With transition-state theory on r2SCAN+rVV10, we obtain for the reaction Ru(EtCp)(NC4H4) → RuC11H13N(H)* (in which the surface's O-H bond parts, with what it took from the surface in brackets; Ru(EtCp)(NC4H4) = (ethylcyclopentadienyl)(pyrrolyl)ruthenium) on amorphous Ta2O5 surface bearing 4.7 OH groups per nm² (cell footprint 1.27 nm², gas pressure set to 10 Pa) (remark: this method missed its lab check on sticking probabilities; no saddle was found; one patch of a glass that a learned potential made; the path is probably at a poor site; the slab has a lower form) a log10(forward TOF / s⁻¹) at 250 °C, without the back reaction of 4.2.
Calculations on the reaction [C2H3O2]* + MoCl5 → Cl* + [C2H3O2]MoCl4* at a full inhibitor layer of acetic acid (bound by AcOH + OH* → C2H3O2* + H2O; 3.8 per nm²), less one molecule per cell, on disordered RuO2 layer on Ru(0001), with 3.8 OH per nm² (a model of ruthenium's native oxide) (1.57 nm² cell, gas at 10 Pa) with transition-state theory on r2SCAN+rVV10 (remark: not checked against measurements; one patch of a glass that a learned potential made; the reference layer relaxed to a lower form; with estimated vibrations) yield a log10(forward TOF / s⁻¹) at 400 °C, without the back reaction of 4.1.
Calculations on the reaction MoO2Cl2 → MoO2Cl* + Cl* on amorphous InGaZnO4 surface bearing 6.9 OH groups per nm² (cell footprint 1.16 nm², gas pressure set to 10 Pa) with transition-state theory on optB88-vdW//r2SCAN+rVV10 (remark: r2SCAN+rVV10 missed its lab check on sticking probabilities; no saddle was found; one patch of a glass that a learned potential made; the adsorbed molecule has a nearly broken bond; the slab has a lower form) yield a log10(forward TOF / s⁻¹) at 250 °C, without the back reaction of 4.2.
With transition-state theory on optB88-vdW//r2SCAN+rVV10, we obtain for the reaction O-H* + Mo(C6H6)2 → O-Mo(C6H6)(C6H6·H)* at a full inhibitor layer of (dimethylamino)trimethylsilane (bound by SiMe3(NMe2) + H* → SiC3H9* + C2H7N; 2.8 per nm²), less one molecule per cell, on amorphous SiO2 surface bearing 4.1 OH groups per nm² (cell footprint 1.45 nm², gas pressure set to 10 Pa) (remark: not checked against measurements; a structure isn't fully relaxed; one patch of a glass that a learned potential made; the slab has a lower form; with estimated vibrations) a log10(forward TOF / s⁻¹) at 250 °C, without the back reaction of -11.4.
With transition-state theory on optB88-vdW//r2SCAN+rVV10, we obtain for the reaction [C5H7O2]* + MoCl5 → Cl* + [C5H7O2]MoCl4* at a full inhibitor layer of acetylacetone (enol) (bound by Hacac + OH* → C5H7O2* + H2O; 2.8 per nm²), less one molecule per cell, on wurtzite-type CoO(0001) surface with a bridging OH coverage of 5.7 nm⁻² (model of the native oxide of Co) (cell footprint 1.40 nm², gas pressure set to 10 Pa) (remark: not checked against measurements; its electronic state is in doubt; this method nearly closes the oxide's gap; with estimated vibrations) a log10(forward TOF / s⁻¹) at 400 °C, without the back reaction of 4.0.
Calculations on the reaction MoO2Cl2 → MoO2Cl* + Cl* at a full inhibitor layer of CF3COOH (bound by CF3COOH → C2OF3* + O* + ½ H2; 3.9 per nm²), less one molecule per cell, on clean (110) facet of Mo (cell footprint 1.54 nm², gas pressure set to 10 Pa) with transition-state theory on optB88-vdW//r2SCAN+rVV10 (remark: not checked against measurements; no saddle was found; the products lie above the transition state; with estimated vibrations) yield a log10(forward TOF / s⁻¹) at 400 °C, without the back reaction of 4.2.
With transition-state theory on r2SCAN+rVV10, we obtain for the reaction MoOCl4 → MoOCl3* + Cl* at a full inhibitor layer of pyridine (bound by pyridine → C5H4N* + ½ H2; 4.5 per nm²), less one molecule per cell, on TiN (100), bare (cell footprint 1.78 nm², gas pressure set to 10 Pa) (remark: not checked against measurements; no saddle was found; the products lie above the transition state; with estimated vibrations) a log10(forward TOF / s⁻¹) at 400 °C, without the back reaction of 4.1.
Calculations on the reaction Hhfac → C5HO2F6* + H* (Hhfac = hexafluoroacetylacetone (enol)) on a-Si3N4 with 4.3 NH2/nm² and 4.3 NH/nm² (cell footprint 1.16 nm², gas pressure set to 10 Pa) with transition-state theory on HSE06-D3(BJ)//r2SCAN+rVV10 (remark: r2SCAN+rVV10 missed its lab check on sticking probabilities; its edge-sharing tetrahedra may be unusually reactive; no saddle was found; one patch of a glass that a learned potential made; the slab has a lower form) yield a log10(forward TOF / s⁻¹) at 250 °C, without the back reaction of 4.2.